With HSE06, we obtain for BaSrCrNbO₆ (F4̄3m) (remark: not the ground state; doubtful: the cell and its end members may not have kept one structure) an alloy formation enthalpy from the Fm3̄m parent compounds Ba₂CrNbO₆ and Sr₂CrNbO₆ of 5.827 meV atom⁻¹.